Simulation summary

We ran PET-OMat-S (machine-learned potential) on orthorhombic sodium copper iodide Na4CuI5 in Immm and found that its ΔEf is -1.07 eV atom⁻¹.
When LT-TiPtGe ((001) biaxial strain, ε = +1.6%) is calculated with GGA-PBEsol, the V/N is 17.5 Å³ per atom.